Calculated properties

| Compound | Symmetry | Case | Theory | Remark | Result | measured |
|---|---|---|---|---|---|---|
| Sc3O | P6322 | (11-20) surface, 13.9 Å film | r2SCAN meta-GGA | - | density of states within about 0.2 eV of the Fermi level 1.165 states/eV per atom | - |
| ScV$_2$B$_6$ | #191 | neutral native B interstitial, 27-atom cell, from the pure elements | r2SCAN meta-GGA | - | formation energy 3.70 eV | - |
| C14 Laves phase KAg$_2$ | - | Hf replacing K, 1 in 12 | WC | doubtful: it includes the strain energy of another functional's geometry | substitution energy 1.74 eV | - |
| CdHg$_3$Te$_4$ | #38 | In replacing Hg (site 1 of 2), 1 in 12 | HSE06 hybrid DFT | doubtful: it includes the strain energy of another functional's geometry | substitution energy 0.16 eV | - |
| rhombohedral BiFeO$_3$ | - | Be replacing Bi, 1 in 8 | mBJ | - | net spin moment of the cell 1 μB; largest spin moment on one atom 4.002 μB | - |
| SrSeO$_3$ (001) | #11 | 6.2 Å film | r2SCAN meta-GGA | - | ionization energy 5.82 eV | - |
| MgV$_2$O$_4$ | #160 | - | PBEsol+DMFT | - | largest lasting moment of a d shell in the paramagnet 1.933 μB; largest instantaneous moment of a d shell 2.140 μB | - |
| Zn2SeTe | I-42d | - | DFT (PBEsol) | - | computed band gap 1.16 eV | ZnSe0.5Te0.5 (alloy, F-43m): band gap 2.3 eV |